{"formula": "δ-TiH2", "sg": "Fm-3m", "xc": "r2SCAN+rVV10", "average DOS within approximately ±0.4 eV of the Fermi level [states/eV per atom]": 0.450}
{"formula": "Al5PAs3Sb", "sg": "R3m", "xc": "PBEsol", "mean atomic volume [Å3/atom]": 23.5}
{"formula": "Ge₆Si₅Sn", "sg": "No. 25", "xc": "r²SCAN", "theoretical largest gap near EF [eV]": 0.491, "theoretical E_LUMO − E_HOMO [eV]": 0.491}
{"formula": "Ag₂LaLi", "sg": "No. 123", "xc": "PBEsol", "mean atomic volume [Å3/atom]": 22.3}
{"formula": "aluminum sulfide (Al₂S₃)", "sg": "No. 167", "xc": "PBEsol", "mean atomic volume [Å3/atom]": 17.1}
{"formula": "B₂MoW", "sg": "No. 119", "xc": "PBEsol", "formation energy from the elements [eV atom⁻¹]": -0.50}
{"formula": "HfTiN", "sg": "Cmmm", "case": "(010) surface, 3.7 Å film", "xc": "rev-vdW-DF2", "remark": "doubtful: it includes the strain energy of another functional's geometry", "surface formation energy [J m-2]": 2.77}
{"formula": "RhSn", "sg": "P213", "case": "(001) surface, 5.1 Å film", "xc": "optB88-vdW", "average DOS within approximately ±0.2 eV of the Fermi level [states/eV per atom]": 0.555}